Computed values

Q: What does optB88-vdW//rev-vdW-DF2 give for CHNH(ads) → CNH(ads) + H(ads) on RhAl(110) with mixed Al/Rh termination (remark: not checked against measurements)?
A: The reaction energy with each species adsorbed separately is 0.11 eV.

Task: estimate the r2SCAN+rVV10 result for a 6-atom Sb cluster on W(110) (lowest form found, unreacted with the surface) (remark: this method missed its lab check).
Answer: E_b/n relative to isolated adatoms (positive = attractive) -0.18 eV, energy to remove one atom from the cluster as an isolated adatom -0.10 eV, binding energy per atom relative to free atoms (positive = bound) 4.76 eV and E_3 + E_3 − E_N (adsorbed clusters, N the total number of atoms) -0.04 eV

Task: estimate the optB88-vdW//r2SCAN+rVV10 result for the reaction N-H* + MoO2Cl2 → N-MoO2Cl* + HCl at a full inhibitor layer of phenol (bound by phenol → C6H5O* + H*; 1.7 per nm²) on a-Si3N4 with 4.3 NH2/nm² and 4.3 NH/nm² (slab cell with a surface area of 1.16 nm²) (remark: not checked against measurements; its edge-sharing tetrahedra may be unusually reactive; one patch of a glass that a learned potential made; the slab has a lower form).
Answer: ΔE_TS (vs. separated reactants) -0.15 eV, activation barrier relative to the adsorbed state 1.24 eV, reaction energy with the products still adsorbed, referenced to the separated reactants -0.50 eV and reaction energy from the separated reactants to the separated products 0.00 eV

Task: estimate the transition-state theory on r2SCAN+rVV10 with PBEsol's prefactor result for a single Rh adatom at a B step (with a triangular microfacet), with Ta in every second site of its edge, of Rh(111) (remark: this method missed its lab check on barriers; the slab's magnetism may be an artefact; the added element's arrangement is assumed).
Answer: k_hop,down per path (T = 25 °C) 30000 s⁻¹, k_hop,down per path (T = 100 °C) 1.1e+06 s⁻¹, k_hop,down per path (T = 250 °C) 6.9e+07 s⁻¹ and k_hop,down per path (T = 400 °C) 6.8e+08 s⁻¹

Task: estimate the rev-vdW-DF2//r2SCAN+rVV10 result for the reaction O(surface) + F2(g) → 2 F(surface) + 1/2 O2(g) on initially bare anatase TiO2(101), after replacing 1.7 O per nm² by 2 F each (1.16 nm² cell) (remark: not checked against measurements).
Answer: average ΔE of reaction over the coverage range from zero to the present coverage -4.32 eV

Task: estimate the rev-vdW-DF2 result for a 5-atom Ta cluster on monolayer WS2 (unreacted with the surface) (remark: the same calculation in r2SCAN+rVV10 missed its lab check; the flat form isn't level).
Answer: energy of the heaped or upright form less the flat-lying form -2.04 eV

Task: estimate the ωB97X-D3(BJ) result for the gas-phase reaction SiCl3(CH2CH2CH3) + cyclo[NHSiH2NHSiH2] → SiCl2(CH2CH2CH3)(NHSiH2NHSiH2Cl) (second reactant: a molecular model of a silazane ring of two Si; surface modeled: silicon nitride) (remark: a structure keeps a stray imaginary mode).
Answer: activation entropy ΔS‡ at 298 K and 1 bar for the singlet pathway from isolated reactants -197.0 J/(mol K) and change in zero-point energy on going from the free reactants to the singlet transition state 9.7 kJ mol⁻¹

Q: What does r2SCAN+rVV10//rev-vdW-DF2 give for RuO4(ads) → RuO3(ads) + O(ads) on the Ru(10-11) surface (remark: the same calculation in rev-vdW-DF2 missed its lab check; it probably has a faster way to split)?
A: The activation barrier relative to the adsorbed reactant is 0.16 eV and the TS energy vs. gas-phase reactant is -6.86 eV.

Q: What does rev-vdW-DF2 give for Ru(CO)* on Al-terminated RuAl(100) (remark: this method missed its lab check)?
A: The formation energy w.r.t. Ru(s) + CH4(g) + H2O(g) + H2(g) is 2.01 eV.

Q: What does TASK give for a stack of amorphous Al2O3 on amorphous InGaZn4O7 (interface 2) (remark: one small model of the interface; the same calculation in HSE06 missed its lab check)?
A: The E_V(a-InGaZn4O7) − E_V(a-Al2O3) is 0.29 eV and the ΔE_C = E_C(a-Al2O3) − E_C(a-InGaZn4O7) is 3.58 eV.

Task: estimate the CCSD(T)//ωB97X-D3(BJ) result for gaseous SiF2I2 (name: difluorodiiodosilane).
Answer: vertical IP 10.03 eV and ionization energy (adiabatic) 9.85 eV

Task: estimate the transition-state theory with Eckart tunneling on CCSD(T)//ωB97X-D3(BJ) result for the gas-phase ligand-exchange reaction NiCl2 + Si2H6 → NiHCl + SiH3SiH2Cl (remark: not checked against measurements; its basis overbinds saddles with such heavy atoms, so the barrier is probably too low).
Answer: log₁₀ of the rate coefficient in cm³ molecule⁻¹ s⁻¹ at 100 °C in the high-pressure limit -18.8, log₁₀ of the rate coefficient in cm³ molecule⁻¹ s⁻¹ at 200 °C in the high-pressure limit -17.7, log₁₀ of the rate coefficient in cm³ molecule⁻¹ s⁻¹ at 300 °C in the high-pressure limit -17.0 and log₁₀ of the rate coefficient in cm³ molecule⁻¹ s⁻¹ at 400 °C in the high-pressure limit -16.5